Crystal, Case, Method, Remark, In-P Wiberg bond order (bond to the leaving group), Intrinsic atomic orbital charge on the central In [e], Intrinsic atomic orbital charge on the leaving P [e]
the second transition state in the aqueous oxidation of the In-P bond of InCl2(H2O)-PH2 (a cluster model of InP) by Br2, "3 further explicit waters, etchant at 1 mol/L, multistep oxidation; at this point: In-P breaks", ωB97M-V/SMD//B3LYP-D4, the vibrations don't confirm a saddle, 0.12, 1.32, 0.28
fourth transition state in the aqueous oxidation of the In-P bond of In(OH)2(H2O)-PH2 (a cluster model of InP) by HO2⁻, "3 further explicit waters, etchant at 1 mol/L, multistep oxidation; at this point: In-P breaks", ωB97M-V/SMD//B3LYP-D4, -, 0.13, 1.53, 0.57